HSE06 hybrid DFT gives zinc blende AlAs (F-43m, no. 216) (+1.5% shear strain between [001] and [110]) a theoretical bandgap of 2.05 eV. In the lab, unstrained AlAs (zinc blende, F-43m) shows a band gap of 2.15 eV (300 K, indirect).
PBEsol+DMFT predicts that SnNi$_{2}$Co$_{2}$Y (Cmmm, no. 65) has a theoretical bandgap of 0.00 eV.
HSE06 hybrid DFT gives Ni$_{2}$CuPt$_{3}$Nb$_{6}$ (C2/m, no. 12) a theoretical bandgap of 0.00 eV.
DD-r2SCANH predicts that CsBr2 (C2/m) has a theoretical bandgap of 3.98 eV.
RS-DDH predicts that NbZnLaSrO$_{6}$ (P1, no. 1) has a theoretical bandgap of 5.34 eV.
r2SCANh+SOC gives CaSnS3 (R-3c) a theoretical bandgap of 1.22 eV. Experimentally, CaSnS3 (orthorhombic, Pnma) has a band gap of 1.72 eV (film).
HSE06+D3(BJ) gives Sn$_{2}$ZrS$_{4}$Se$_{2}$ (Cm, no. 8) (-0.75% biaxial strain in the (010) plane) a theoretical bandgap of 1.07 eV.
DFT (PBEsol) gives ZnNiLaGe$_{2}$ (I-4m2, no. 119) (on the lattice of LaPdZnGe2) a theoretical bandgap of 0.00 eV.
OFR2 predicts that AlInZnS$_{4}$ (I-4, no. 82) has a theoretical bandgap of 2.35 eV.
DFT (PBEsol) predicts that K$_{2}$PCl$_{5}$ (I4mm, no. 107) has a theoretical bandgap of 2.79 eV.
r2SCAN meta-GGA predicts that AgLiO$_{2}$ (Pmna, no. 53) has a theoretical bandgap of 1.01 eV.
mBJ predicts that GeSiN2O (Cc) has a theoretical bandgap of 5.45 eV.
HSE06 hybrid DFT predicts that Zr2AuCu (Pmm2) has a theoretical bandgap of 0.00 eV.
DFT-LDA predicts that Hg$_{5}$CdSe$_{2}$Te$_{4}$ (Cm, no. 8) (at 2 GPa) has a theoretical bandgap of 0.00 eV.
AM05 gives La$_{2}$CaTe$_{3}$ (P-3m1, no. 164) a theoretical bandgap of 0.00 eV.
M08-HX predicts that Zn$_{5}$CdO$_{6}$ (Pmm2, no. 25) has a theoretical bandgap of 5.25 eV.
HSE06 hybrid DFT gives CuLuS$_{2}$ (P-42$_{1}$m, no. 113) a theoretical bandgap of 2.22 eV.
HSE06 hybrid DFT predicts that two-layer pseudowollastonite (CaSiO$_{3}$) (C2/c, no. 15) (+2.4% uniaxial strain along [001]) has a theoretical bandgap of 6.49 eV.
DFT (PBEsol) gives ordered Mg$_{0.75}$Cd$_{0.25}$B$_{2}$ (P6/mmm, no. 191) a theoretical bandgap of 0.00 eV.
HSE06 hybrid DFT gives CuPt$_{4}$ (I4/m, no. 87) a theoretical bandgap of 0.00 eV.
HSEsol gives TiV4W (F-43m) (+2% biaxial strain in the (001) plane, other dimensions held) a theoretical bandgap of 0.00 eV.
HSE06 hybrid DFT predicts that ZrBa$_{2}$Li$_{2}$S$_{5}$ (C2/m, no. 12) has a theoretical bandgap of 1.91 eV.
mBEEF gives Pt$_{5}$Os (Cmmm, no. 65) a theoretical bandgap of 0.00 eV.
vdW-DF3-opt2 predicts that PbSi3CGe3 (Pmm2) (+3.6% biaxial strain in the (100) plane) has a theoretical bandgap of 0.00 eV.
DFT-LDA predicts that BaSr2O3 (Cmcm) has a theoretical bandgap of 2.63 eV.
HSEsol predicts that Mn$_{2}$B (I4/mcm, no. 140) (+2% biaxial strain in the (100) plane) has a theoretical bandgap of 0.00 eV. In the lab, unstrained Mn2B (phase not stated) shows a band gap of 0 eV (a metal, no gap).
r2SCAN meta-GGA gives ordered V$_{2}$Se$_{0.75}$S$_{0.25}$ (I4mm, no. 107) a theoretical bandgap of 0.00 eV.
HSE03 gives Hf2TiGeO8 (Cmm2) a theoretical bandgap of 3.50 eV.
DFT (PBEsol) predicts that ScGe$_{2}$SbS$_{5}$ (Cm, no. 8) has a theoretical bandgap of 0.80 eV.
HSE06 hybrid DFT predicts that HfSH$_{2}$ (R3m, no. 160) (on the lattice of HfSeH2) has a theoretical bandgap of 1.18 eV.
HSE06 hybrid DFT predicts that NbTaAl$_{2}$O$_{8}$ (Imm2, no. 44) has a theoretical bandgap of 3.98 eV.
GLLB-SC gives B$_{3}$As$_{2}$Sb (I-4m2, no. 119) a theoretical bandgap of 1.24 eV.